First-principles data

formula & case & method & remark & result \\
\hline
a 5-atom Nb cluster on bare cubic TaN(100), distorted & lowest heaped or upright form & PBEsol & a soft, vacancy-free slab, unlike the real crystal & shortest Nb-Nb bond length in the cluster 2.51 angstrom; closest contact with a surface N atom 2.06 angstrom; Bader charge transfer from the cluster to the support (positive when the cluster loses electrons) 1.28 e; total Hirshfeld spin moment of the cluster 0.0 μB; cluster–support adhesion energy, E$_{adh}$ (gas-phase cluster fixed in the adsorbed geometry as reference, positive for binding) 15.27 eV \\
a 6-atom Nb cluster on α-cristobalite SiO2(101) with 2.4 OSiMe3 and 2.4 OH per nm² & lowest flat-lying form & r²SCAN+rVV10 & may include a change of the surface itself; an atom lies within the surface; the flat form isn't level & shortest Nb-Nb bond length in the cluster 2.13 angstrom; closest contact with a surface O atom 2.18 angstrom; Bader charge transfer from the cluster to the support (positive when the cluster loses electrons) 1.70 e; total Hirshfeld spin moment of the cluster 0.1 μB; cluster–support adhesion energy, E$_{adh}$ (gas-phase cluster fixed in the adsorbed geometry as reference, positive for binding) 2.52 eV \\
6-atom Nb nucleus on a Mo(110) substrate & most stable three-dimensional or standing geometry & r²SCAN+rVV10 & - & shortest Nb-Nb bond length in the cluster 2.54 angstrom; closest contact with a surface Mo atom 2.57 angstrom; Bader charge transfer from the cluster to the support (positive when the cluster loses electrons) 1.17 e; total Hirshfeld spin moment of the cluster 0.0 μB; cluster–support adhesion energy, E$_{adh}$ (gas-phase cluster fixed in the adsorbed geometry as reference, positive for binding) 21.11 eV \\
niobium cluster (n = 3) on a monolayer WS$_2$ support & most stable three-dimensional or standing geometry & r²SCAN+rVV10 & - & shortest Nb-Nb bond length in the cluster 2.29 angstrom; closest contact with a surface S atom 2.52 angstrom; Bader charge transfer from the cluster to the support (positive when the cluster loses electrons) 0.91 e; total Hirshfeld spin moment of the cluster 0.9 μB; cluster–support adhesion energy, E$_{adh}$ (gas-phase cluster fixed in the adsorbed geometry as reference, positive for binding) 2.62 eV \\
Nb5 cluster on freestanding monolayer MoS$_2$ with one in 16 top S atoms missing & most stable three-dimensional or standing geometry & r²SCAN+rVV10 & - & shortest Nb-Nb bond length in the cluster 2.32 angstrom; closest contact with a surface S atom 2.50 angstrom; Bader charge transfer from the cluster to the support (positive when the cluster loses electrons) 2.04 e; total Hirshfeld spin moment of the cluster 0.9 μB; cluster–support adhesion energy, E$_{adh}$ (gas-phase cluster fixed in the adsorbed geometry as reference, positive for binding) 7.95 eV \\
cluster of 6 Nb atoms on pristine, unpassivated wurtzite ZnO(10$\bar{1}$0) & lowest-energy flat-lying configuration & r²SCAN+rVV10 & the flat form isn't level & shortest Nb-Nb bond length in the cluster 2.39 angstrom; closest contact with a surface O atom 1.95 angstrom; Bader charge transfer from the cluster to the support (positive when the cluster loses electrons) 2.39 e; total Hirshfeld spin moment of the cluster 2.0 μB; cluster–support adhesion energy, E$_{adh}$ (gas-phase cluster fixed in the adsorbed geometry as reference, positive for binding) 12.17 eV \\
5-atom Nb cluster on the bare RuAl(110) surface & lowest-energy flat-lying configuration & PBEsol & - & shortest Nb-Nb bond length in the cluster 2.57 angstrom; closest contact with a surface Ru atom 2.32 angstrom; Bader charge transfer from the cluster to the support (positive when the cluster loses electrons) 1.40 e; total Hirshfeld spin moment of the cluster 0.7 μB; cluster–support adhesion energy, E$_{adh}$ (gas-phase cluster fixed in the adsorbed geometry as reference, positive for binding) 22.63 eV \\
6-atom Nb cluster on the bare TaC(100) surface & lowest-energy flat-lying configuration & r²SCAN+rVV10 & the program warned about an electronic state & shortest Nb-Nb bond length in the cluster 2.51 angstrom; closest contact with a surface C atom 2.05 angstrom; Bader charge transfer from the cluster to the support (positive when the cluster loses electrons) 1.82 e; total Hirshfeld spin moment of the cluster 3.2 μB; cluster–support adhesion energy, E$_{adh}$ (gas-phase cluster fixed in the adsorbed geometry as reference, positive for binding) 20.91 eV \\
Nb_2 on bare Ge(100)-p(2×2) with tilted (buckled) dimers & lowest-energy flat-lying configuration & r²SCAN+rVV10 & may include a change of the surface itself & shortest Nb-Nb bond length in the cluster 2.31 angstrom; closest contact with a surface Ge atom 2.68 angstrom; Bader charge transfer from the cluster to the support (positive when the cluster loses electrons) 1.55 e; total Hirshfeld spin moment of the cluster 0.0 μB; cluster–support adhesion energy, E$_{adh}$ (gas-phase cluster fixed in the adsorbed geometry as reference, positive for binding) 7.78 eV \\